Compound  Case  Functional  Remark  Lowest segregation energy, referenced to a substitutional site in bulk Mo (negative values favour segregation) [eV]
Ge at the Σ13 (510)[001] symmetric tilt grain boundary in bcc Mo  one solute atom per 0.76 nm²  r2SCAN meta-GGA  this method missed its lab check  -1.00